## triclinic Ac1 Li1 Mo6 S2 Se6 (P-1, No. 2), neutral vacancy on the Se sublattice, at the Se-rich extreme
r2SCAN+rVV10 results
defect formation energy: 3.81 eV

## trigonal Co3 Cu1 Ni2 Te2 (P3m1, No. 156)
r²SCAN results
remark: the magnetic order is undecided
maximum local magnetic moment: 2.15 Bohr magnetons
net magnetization: 0.64 T
modulus of the electron spin polarization P(E$_F$): 24 %
magnetic energy difference ΔE = E$_{other}$ − E$_{FM}$ (lowest-energy other order): 0.0 meV per magnetic atom

## triclinic S1 Sb1 Te1 (P-1, No. 2)
r2SCAN+rVV10 results
bulk modulus: 28 GPa

## cubic Al1 Fe1 Mn1 W1 (F-43m, No. 216)
r²SCAN results
magnetic moment per atom: 0.00 μB per atom

## orthorhombic Al1 In1 O3 (Pna2$_1$, No. 33)
HISS results
HISS-predicted energy gap: 5.06 eV
calculated smallest vertical gap relative to the band gap E$_g$, both from HISS: 0.01 eV

## monoclinic La1 S6 Sb3 (Pc, No. 7)
r2SCAN+D4 results
density: 4.61 g cm⁻³
energy above the convex hull of competing phases: 39 meV atom⁻¹

## Ba4Nb3F23 (Cc), (010) surface
r²SCAN results
surface formation energy: 0.36 J/m^2

## orthorhombic Be1 Cu1 K1 S1 Se3 Ti1 (Ama2, No. 40)
HSE06 results
calculated band gap: 2.41 eV

## ThRu (Pm-3m), (110) surface
r²SCAN results
surface formation energy: 1.06 J/m^2

## hexagonal As2 Ge1 Ni6 (P-62m, No. 189)
r²SCAN results
mean atomic volume: 12.1 Å3/atom

## orthorhombic Be1 S3 Zn2(010) surface (Cmc2$_1$, No. 36)
r2SCAN+rVV10 results
surface formation energy: 0.68 J/m^2

## tetragonal N20 Sc4 Ti15 W1 (P4/m, No. 83)
r²SCAN results
formation energy per atom: -1.88 eV per atom